DFT results

Task: estimate the HSE06 result for Cd2Ge2As3P in C2.
Answer: complexity factor of the holes in HSE06 1.1, hole mass in HSE06, in the lightest direction 0.13 mₑ, hole mass in HSE06, in the heaviest direction 0.39 mₑ, least vertical distance from the holes' band to the next, near its edge, in HSE06 0.16 eV, assured complexity factor of the holes in HSE06 1.1 and assured density-of-states mass of the holes in HSE06 0.25 mₑ

Q: What does HSE06 give for Ba2MgAsP in Cmc21?
A: The complexity factor of the holes in HSE06 is 1.0, the hole mass in HSE06, in the lightest direction is 0.42 mₑ, the hole mass in HSE06, in the heaviest direction is 1.57 mₑ, the least vertical distance from the holes' band to the next, near its edge, in HSE06 is 0.08 eV, the assured complexity factor of the holes in HSE06 is 1.0 and the assured density-of-states mass of the holes in HSE06 is 0.74 mₑ.

Task: estimate the HSE06 result for InGa3Sb4 in P-43m, no. 215.
Answer: complexity factor of the holes in HSE06 1.7, hole mass in HSE06, in the lightest direction 0.31 mₑ, hole mass in HSE06, in the heaviest direction 0.31 mₑ, least vertical distance from the holes' band to the next, near its edge, in HSE06 0.00 eV, assured complexity factor of the holes in HSE06 1.7 and assured density-of-states mass of the holes in HSE06 0.44 mₑ

Q: What does HSE06 give for MgZn2S3 in Cmc21, no. 36?
A: The complexity factor of the holes in HSE06 is 1.4, the hole mass in HSE06, in the lightest direction is 1.32 mₑ, the hole mass in HSE06, in the heaviest direction is 1.52 mₑ, the least vertical distance from the holes' band to the next, near its edge, in HSE06 is 0.01 eV, the assured complexity factor of the holes in HSE06 is 1.4 and the assured density-of-states mass of the holes in HSE06 is 1.73 mₑ.

Q: What does HSE06 give for Ca3Al2P4 in C2/c, no. 15?
A: The complexity factor of the holes in HSE06 is 1.3, the hole mass in HSE06, in the lightest direction is 0.21 mₑ, the hole mass in HSE06, in the heaviest direction is 1.03 mₑ, the least vertical distance from the holes' band to the next, near its edge, in HSE06 is 0.41 eV, the assured complexity factor of the holes in HSE06 is 1.3 and the assured density-of-states mass of the holes in HSE06 is 0.49 mₑ.

Q: What does HSE06 give for ZnInAsTe in R3m?
A: The complexity factor of the holes in HSE06 is 1.5, the hole mass in HSE06, in the lightest direction is 0.46 mₑ, the hole mass in HSE06, in the heaviest direction is 0.48 mₑ, the least vertical distance from the holes' band to the next, near its edge, in HSE06 is 0.02 eV, the assured complexity factor of the holes in HSE06 is 1.5 and the assured density-of-states mass of the holes in HSE06 is 0.63 mₑ.

Q: What does HSE06 give for ZnAl2GeN4 in Pmn21, no. 31?
A: The complexity factor of the holes in HSE06 is 1.9, the hole mass in HSE06, in the lightest direction is 0.91 mₑ, the hole mass in HSE06, in the heaviest direction is 6.09 mₑ, the least vertical distance from the holes' band to the next, near its edge, in HSE06 is 0.02 eV, the assured complexity factor of the holes in HSE06 is 1.9 and the assured density-of-states mass of the holes in HSE06 is 2.68 mₑ.

Q: What does HSE06 give for ZnGeAsP in Cc, no. 9?
A: The complexity factor of the holes in HSE06 is 1.0, the hole mass in HSE06, in the lightest direction is 0.29 mₑ, the hole mass in HSE06, in the heaviest direction is 0.42 mₑ, the least vertical distance from the holes' band to the next, near its edge, in HSE06 is 0.03 eV, the assured complexity factor of the holes in HSE06 is 1.0 and the assured density-of-states mass of the holes in HSE06 is 0.35 mₑ.

Task: estimate the HSE06 result for AlN.
Answer: complexity factor of the holes in HSE06 2.3, hole mass in HSE06, in the lightest direction 0.39 mₑ, hole mass in HSE06, in the heaviest direction 3.44 mₑ, least vertical distance from the holes' band to the next, near its edge, in HSE06 0.14 eV, assured complexity factor of the holes in HSE06 2.3 and assured density-of-states mass of the holes in HSE06 1.65 mₑ

Task: estimate the HSE06 result for Ca4HfN4 in P-1, no. 2.
Answer: complexity factor of the holes in HSE06 1.3, hole mass in HSE06, in the lightest direction 1.46 mₑ, hole mass in HSE06, in the heaviest direction 9.18 mₑ, least vertical distance from the holes' band to the next, near its edge, in HSE06 0.10 eV, assured complexity factor of the holes in HSE06 1.3 and assured density-of-states mass of the holes in HSE06 2.63 mₑ

Task: estimate the HSE06 result for zinc-blende MgSe.
Answer: complexity factor of the holes in HSE06 2.0, hole mass in HSE06, in the lightest direction 1.39 mₑ, hole mass in HSE06, in the heaviest direction 1.39 mₑ, least vertical distance from the holes' band to the next, near its edge, in HSE06 0.00 eV, assured complexity factor of the holes in HSE06 2.0 and assured density-of-states mass of the holes in HSE06 2.20 mₑ

Task: estimate the HSE06 result for stannite-type CuZn2GaSe4.
Answer: complexity factor of the holes in HSE06 1.0, hole mass in HSE06, in the lightest direction 0.57 mₑ, hole mass in HSE06, in the heaviest direction 0.74 mₑ, least vertical distance from the holes' band to the next, near its edge, in HSE06 0.01 eV, assured complexity factor of the holes in HSE06 1.0 and assured density-of-states mass of the holes in HSE06 0.69 mₑ